{"compound": "a-SiO2 (4.1 OH/nm²) after the reaction O-H* + Ru(tmm)(CO)3 → O-Ru(CO)3(tmm·H)*", "system": "reaction Ru(CO)3(tmm·H)* + H2 → Ru(CO)2(tmm·H)(H2)* + CO, 1.45 nm² cell, gas at 10 Pa", "method": "transition-state theory on ωB97M-V//r2SCAN+rVV10", "remark": "not checked against measurements; a lower path may exist; one patch of a glass that a learned potential made; the ligand could probably leave far faster unaided; the slab has a lower form; with estimated vibrations", "log10 of the net rate per site in s⁻¹, ignoring competing reactions (150 °C)": -12.8, "log10 of the net rate per site in s⁻¹, ignoring competing reactions (250 °C)": -9.7, "log10 of the net rate per site in s⁻¹, ignoring competing reactions (350 °C)": -7.6, "log10 of the net rate per site in s⁻¹, ignoring competing reactions (450 °C)": -6.0}